crystal & symmetry & system & method & remark & substitutional energy [eV] \\
\hline
GeTe$_{2}$Y$_{3}$ & C2/m, #12 & point defect $\mathrm{I_{Te}}$ (site 1 of 3), site fraction 1/12 & PBEsol & - & 0.8 \\
AlB2-type B$_{2}$Sc & - & point defect $\mathrm{P_{B}}$, site fraction 1/16 & rSCAN & doubtful: it includes the strain energy of another functional's geometry & -0.3 \\
Al$_{16}$Pt$_{7}$Ti$_{6}$ & Fm-3m, #225 & point defect $\mathrm{Si_{Al}}$ (13-fold site), site fraction 1/16 & r2SCAN+SOC & - & 1.3 \\
B$_{2}$CsO$_{6}$Ta & Pmn2$_{1}$, #31 & point defect $\mathrm{Re_{Ta}}$, site fraction 1/4 & r²SCAN & doubtful & 6.1 \\
D022 NbPd$_{3}$ & I4/mmm, #139 & point defect $\mathrm{Ag_{Pd}}$ (site 1 of 2), site fraction 1/27 & HSE06 & - & 1.2 \\
cubic BaFeO$_{3}$ & Pm-3m, #221 & point defect $\mathrm{K_{Ba}}$, site fraction 1/8 & r²SCAN & doubtful & 4.3 \\
CCoLa$_{2}$Pd & P4/mmm, #123 & point defect $\mathrm{Zn_{Pd}}$, site fraction 1/6 & HSE06 & - & 1.1 \\
beta-Y2Si2O7 & C2/m & Mn substituting for Si, 1 in 6 & r2SCAN-L & doubtful: it includes the strain energy of another functional's geometry & 4.5 \\
inverse Heusler Mn2CoGe & F-43m & Sb substituting for Ge, 1 in 8 & PET-OMat-S (machine-learned potential) & - & 1.1 \\
Al$_{2}$N$_{4}$SnZn & Pm, #6 & point defect $\mathrm{Bi_{Sn}}$, site fraction 1/4 & HSE06 & - & 3.1 \\
Ni$_{3}$RuSi$_{8}$ & Fmmm, #69 & point defect $\mathrm{In_{Si}}$, site fraction 1/16 & MACE-MPA-0 (machine-learned potential) & - & 1.0 \\
AgCNO & P2$_{1}$/m, #11 & point defect $\mathrm{Cr_{Ag}}$, site fraction 1/8 & HSE06 & doubtful: it includes the strain energy of another functional's geometry & -0.6 \\
Al$_{4}$CuLa$_{2}$Rh$_{3}$ & P-4m2, #115 & point defect $\mathrm{Mn_{Rh}}$ (4-fold site), site fraction 1/12 & SevenNet-l3i5 (machine-learned potential) & - & 1.9 \\
Cu$_{2}$PSe$_{4}$ & I-42m, #121 & point defect $\mathrm{I_{Se}}$, site fraction 1/20 & PET-MAD-S 1.6 (machine-learned potential) & - & 0.0 \\
Cl$_{6}$HgPdTl$_{2}$ & C2/m, #12 & point defect $\mathrm{Pb_{Tl}}$, site fraction 1/6 & PET-OMat-S (machine-learned potential) & - & -0.2 \\
B2 CoSi & - & point defect $\mathrm{In_{Co}}$, site fraction 1/16 & r2SCAN+rVV10 & doubtful: it includes the strain energy of another functional's geometry & 6.4 \\